DFT results

protolysis transition state (Ga(C$_{2}$H$_{5}$)$_{3}$ + CH$_{3}$C(O)OH → Ga(CH$_{3}$C(O)O)(C$_{2}$H$_{5}$)$_{2}$ + C$_{2}$H$_{6}$, gas phase), on the singlet potential energy surface / ωB97X-D3(BJ) / interatomic distance R(H-C) of the incipient bond 1.45 Å / Mayer bond index for the forming H-C bond 0.40
pre-reactive complex for the protonolysis reaction Ga(CH$_{3}$)F$_{2}$ + HF → GaF$_{3}$ + CH$_{4}$ in the gas phase, S = 0 / ωB97X-D3(BJ) / distance between the H and C atoms that become bonded in the reaction 3.60 Å / MBO of the H–C bond that forms in the reaction 0.00